First-principles data

r2SCAN+rVV10 gives AlGeSe in R-3m an elastic shear modulus of 23 GPa and an elastic modulus of 57 GPa.
DFT (r2SCAN) gives InIrO4 in P21/c an elastic shear modulus of 85 GPa and an elastic modulus of 224 GPa.
DFT (r2SCAN) gives ScZrSn in P63/mmc an elastic shear modulus of 49 GPa and an elastic modulus of 125 GPa.
r2SCAN+rVV10 gives Ta4Pd3Te16 in C2/m an elastic shear modulus of 19 GPa and an elastic modulus of 49 GPa.